Computed values

We ran LAK on r2SCAN geometries on an O atom (bonded to 1 Ga and 3 Zn; 2.85 Å from the defect) at interstitial H (charge -1; as a hydroxyl; nearest metals Ga at 2.4 Å, Ga at 2.5 Å, Ga at 2.6 Å, Ga at 3.0 Å and In at 3.1 Å) in amorphous InGaZnO_x (In/Ga/Zn molar ratio 1/4/1) (remark: such values missed their lab check; a learned potential made the glass; metals trap two of the electrons, and in HSE06 such forms are almost never as stable as charge +1) and found that its ¹⁷O quadrupolar coupling constant C_Q is -3.40 MHz.